DFT results

With rev-vdW-DF2, we obtain for the band of the Al-O stretch of OH bonded to two Al (mixed with the motion of the slab's own bonds; one mode per cell) at the reacting site after the step O-H* + SiMe3Cl → O-SiMe3* + HCl on hydroxylated α-Al2O3(0001) surface with 15.3 bridging OH groups per nm² (1.4 nm² cell) (remark: not checked against measurements; the product may have lower forms; less sure, as it couples to atoms that were held) a surface-normal component of the infrared intensity per cell of 3.1 km/mol.

Calculations on the band of the N-C stretch of CH2 bonded to C and N (mixed with the N-C stretch of CH3 bonded to N; skeletal bend at Si bonded to N and three Si; one mode per cell) at the reacting site after the step Si-H* + Hf(NEtMe)4 → Si-NEtMe* + HfH(NEtMe)3 on H-passivated Si(100)-2×1 surface made up of H–Si–Si–H dimers (1.2 nm² cell) with r2SCAN+rVV10 (remark: not checked against measurements; this method's intensities are noisy on Si and Ge, and weak ones by twofold or more; the product may have lower forms) yield a surface-normal component of the infrared intensity per cell of 2.6 km/mol.

Calculations on the band of the symmetric N-H stretch of hydrogen-bonded NH2 bonded to Si (one mode per cell) at the reacting site before the step N-MoF5* + N2H4 → N-MoF4(NHNH2)* + HF (earlier: MoF6 binds at N-H and loses F as HF; one surface proton had also moved) on (0001)-oriented β-Si3N4 with 6.0 NH2 and 6.0 NH surface species per nm² (1.5 nm² cell) with rev-vdW-DF2 (remark: not checked against measurements) yield a surface-normal component of the infrared intensity per cell of 2.5 km/mol.

With r2SCAN+rVV10, we obtain for the band of the O-H stretch of hydrogen-bonded OH bonded to Si (the 3rd highest in wavenumber of 3 such; one mode per cell) at the reacting site before the step O-H* + O-Hf(C5H5)(NMe2)2* → (O)2Hf(C5H5)(NMe2)* + HNMe2 (earlier: HfCp(NMe2)3 binds at O-H and loses NMe2 as HNMe2) on amorphous SiO2 with a surface OH density of 4.1 nm⁻² (1.5 nm² cell) (remark: not checked against measurements; one small patch, and a learned potential made the glass) a surface-normal component of the infrared intensity per cell of 380 km/mol.